Simulation summary

Calculations on Sc2AlGaN4 [Cm] with PBEsol (remark: doubtful: it includes the strain energy of another functional's geometry) yield an E_mix (ref. ScAlN2 and ScGaN2, both C2/m) of 2.713 meV atom⁻¹.